Computed values

Calculations on the etch step (*O)SiF3 + H(g) → *OH + SiF3(g) (H• breaking the last Si-O back bond, from the O side; once the site has reacted with 2 HF) on a-SiO2 with an areal fluorine density of 4.1×10¹⁴ cm⁻² (initial bond lengths at one Si site: Si–F 1.56, 1.57, 1.57 Å, Si–O 1.60 Å, cell area 1.45 nm²) with r2SCAN+rVV10 (remark: one patch of a glass that a learned potential made; one site of one small amorphous model; the surface is metastable, as it has a lower form) yield a new O–H bond length in the product of 0.97 Å.